First-principles data

formula  space group  case  method  remark  result
rhombohedral ScInGa2N4  R-3m, rhombohedral  neutral Ga antisite on the In site (Ga_In), relative to the pure elements, supercell of 32 atoms  r2SCAN-L  doubtful: it includes the strain energy of another functional's geometry  formation energy -0.47 eV
GeSi8C  R3m  (11-20) surface, 3.7 Å film  DFT-PBEsol  -  surface energy 0.88 J/m2
(11-20) trigonal MgTlO6I surface  P312, trigonal  slab thickness = 10.4 Å  DFT-r2SCAN  -  surface energy 1.29 J/m2
monoclinic Ti2Mo3S10  Cm, monoclinic  isolated sheet, 1-layer-thick film  DFT-r2SCAN  doubtful: the gap is so narrow that the bands may be crossed or inverted  theoretical band gap 0.06 eV
Ti3In3Al2  -  film, in (10-10) orientation,, ~13 Å thick, indexed on the ordered crystal's axes  DFT-PBEsol  -  lattice constant a 3.067 Å; lattice constant b 7.386 Å; mean distance to the nearest neighbour 2.753 Å; height between the outermost atoms 11.08 Å
trigonal Fe9Al2Ga  P-3m1, trigonal  -  HSE03  -  volume 12.9 Å³/atom
(100) tetragonal RhCo2Ni surface  I4/mmm, tetragonal  slab thickness = 3.6 Å  DFT-PBEsol  -  work function 4.84 eV
MgScCu2  Fm-3m  Sn substituting for Mg, 1 in 8  PBEsol+SOC  -  density of states within about 0.4 eV of the Fermi level 0.569 states/eV per atom
MgCd4O5  I-4  -  DFT-PBEsol  -  shear modulus (Hill average) 21.06 GPa; Young's modulus (Hill average) 59.34 GPa; elastic constant C11 129.2 GPa; elastic constant C12 92.37 GPa; elastic constant C13 102.2 GPa
monoclinic SnSi7C8  C2, monoclinic  neutral Si monovacancy (V_Si) (site 4 of 4), 48 atoms per supercell  DFT-PBEsol  -  net spin moment of the cell 2 μB; largest spin moment on one atom 0.308 μB
monoclinic La4PdSeO2  P2/m, monoclinic  -  DFT-PBEsol  -  theoretical band gap 0.00 eV
rhombohedral Pt2NiAl3  R3m, rhombohedral  In atom occupying an Al lattice site (In_Al) (site 1 of 3), 1 out of 12  PBEsol+SOC  -  density of states within about 0.4 eV of the Fermi level 0.527 states/eV per atom